| Compound | Space group | Case | Theory | Remark | Result |
|---|---|---|---|---|---|
| rhombohedral indium monoselenide | - | substitutional Be impurity at the Se site (site 1 of 2), sublattice concentration 1/14 | rVV10 | doubtful: the moment doesn't fit the electron count, so bands are partly filled on this k-mesh | net spin magnetization integrated over the cell 1.798 Bohr magnetons; largest local spin magnetic moment μ_spin 0.313 Bohr magnetons |
| Ba2GeAs2 | P21/c | substitutional Si impurity at the As site (site 2 of 2), sublattice concentration 1/16 | DFT-PBEsol | doubtful: the moment doesn't fit the electron count, so bands are partly filled on this k-mesh | net spin magnetization integrated over the cell 0.803 Bohr magnetons; largest local spin magnetic moment μ_spin 0.104 Bohr magnetons |
| LaH2Cl | - | neutral Cl vacancy defect in a sheet, 72-atom simulation cell | vdW-DF2 | - | net spin magnetization integrated over the cell 1 Bohr magnetons; largest local spin magnetic moment μ_spin 0.100 Bohr magnetons |
| Fr2AgAuCl6 | I4/mmm | neutral Ag self-interstitial, 30-atom simulation cell | BEEF-vdW | doubtful | net spin magnetization integrated over the cell 0.000 Bohr magnetons; largest local spin magnetic moment μ_spin 0.003 Bohr magnetons |
| Rb5H3Cl2 | C2/m | neutral Cl vacancy, 30-atom cell | DFT-PBEsol | - | net spin magnetization integrated over the cell 1 Bohr magnetons; largest local spin magnetic moment μ_spin 0.015 Bohr magnetons |
| Cs2AgFeCl6 | Fm-3m | neutral Cl vacancy, 40-atom cell | DFT-HSE06 | not the ground state | net spin magnetization integrated over the cell 19 Bohr magnetons |
| ScSbO4 | C2/c | substitutional N impurity at the O site (next to 2 Sb and 1 Sc), sublattice concentration 1/16 | PBEsol+SOC | - | net spin magnetization integrated over the cell 1 Bohr magnetons; largest local spin magnetic moment μ_spin 0.518 Bohr magnetons; maximum absolute site-resolved orbital moment m_orb 0.000 Bohr magnetons |
| Sc2CrH6 | Fm-3m | neutral H vacancy, 36-atom cell | rSCAN | - | net spin magnetization integrated over the cell 1 Bohr magnetons; largest local spin magnetic moment μ_spin 0.236 Bohr magnetons |
| LiAlO2 | I41/amd | neutral Al vacancy, 40-atom cell | DFT-r2SCAN | - | net spin magnetization integrated over the cell 3 Bohr magnetons; largest local spin magnetic moment μ_spin 0.589 Bohr magnetons |
| RbSbS2 | P-1 | substitutional As impurity at the S site (site 3 of 4), sublattice concentration 1/16 | PBEsol+D3(BJ) | - | net spin magnetization integrated over the cell 1 Bohr magnetons; largest local spin magnetic moment μ_spin 0.242 Bohr magnetons |
| ZrGeO4 | I41/a | Er substituting for Zr, 1 in 4 | DFT-PBEsol | - | net spin magnetization integrated over the cell 4 Bohr magnetons; largest local spin magnetic moment μ_spin 3.074 Bohr magnetons |
| Sn2TiO4 | P42/mbc | substitutional As impurity at the Ti site, sublattice concentration 1/4 | DFT-PBEsol | doubtful: the k-mesh, or the interpolation on it, may be too coarse | net spin magnetization integrated over the cell 0.500 Bohr magnetons; largest local spin magnetic moment μ_spin 0.147 Bohr magnetons |
| Nb2Sb12Te21 | R-3 | pair in the far arrangement | DFT-r2SCAN | - | net spin magnetization integrated over the cell 4 Bohr magnetons; largest local spin magnetic moment μ_spin 1.549 Bohr magnetons |
| wurtz-kesterite Li2ZnSnS4 | - | substitutional Au impurity at the Zn site, dopant: Au, 25% | r2SCAN+rVV10 | - | net spin magnetization integrated over the cell 1 Bohr magnetons; largest local spin magnetic moment μ_spin 0.278 Bohr magnetons |
| K2MgSnTe4 | I-42m | neutral Mg vacancy, 32-atom cell | DFT-r2SCAN | doubtful | net spin magnetization integrated over the cell 2 Bohr magnetons |
| reidite (zirconium orthosilicate) | - | substitutional Br impurity at the O site, sublattice concentration 1/16 | DFT (LDA) | - | net spin magnetization integrated over the cell 0.997 Bohr magnetons; largest local spin magnetic moment μ_spin 0.458 Bohr magnetons |
| delafossite AgInO2 | R-3m | Rh substituting for Ag, 1 in 7 | BLYP | - | net spin magnetization integrated over the cell 2.074 Bohr magnetons; largest local spin magnetic moment μ_spin 1.521 Bohr magnetons |
| Pb2SeTe | Pmmn | neutral Pb-on-Te antisite, 32-atom cell | MGGAC | doubtful: the moment doesn't fit the electron count, so bands are partly filled on this k-mesh | net spin magnetization integrated over the cell 0.733 Bohr magnetons; largest local spin magnetic moment μ_spin 0.178 Bohr magnetons |
| Cs2ZrCl4Br2 | C2/m | neutral Cs vacancy defect, 36-atom simulation cell | optB88-vdW | - | net spin magnetization integrated over the cell 1.002 Bohr magnetons; largest local spin magnetic moment μ_spin 0.076 Bohr magnetons |
| Mn2O3 | Ia-3 | neutral H interstitial, 40-atom cell | DFT-r2SCAN | - | net spin magnetization integrated over the cell 63 Bohr magnetons; largest local spin magnetic moment μ_spin 3.564 Bohr magnetons |
| KAuCl4 | P21/c | neutral Au vacancy (site 2 of 2), 24-atom cell | AM05 | - | net spin magnetization integrated over the cell 1 Bohr magnetons; largest local spin magnetic moment μ_spin 0.335 Bohr magnetons |
| Mg3Cd3S2Se4 | P3m1 | substitutional As impurity at the S site (next to 4 Mg), sublattice concentration 1/8 | PBEsol+D3(BJ) | - | net spin magnetization integrated over the cell 1 Bohr magnetons; largest local spin magnetic moment μ_spin 0.279 Bohr magnetons |
| ordered Mg0.5Zn0.5O | Pmc21 | substitutional P impurity at the O site (next to 3 Mg and 1 Zn), sublattice concentration 1/16 | DFT-r2SCAN | - | net spin magnetization integrated over the cell 1 Bohr magnetons; largest local spin magnetic moment μ_spin 0.409 Bohr magnetons |
| germanium(IV) sulfide (GeS2) | Pc | substitutional B impurity at the Ge site (site 5 of 6), sublattice concentration 1/12 | DFT (LDA) | - | net spin magnetization integrated over the cell 1 Bohr magnetons; largest local spin magnetic moment μ_spin 0.157 Bohr magnetons |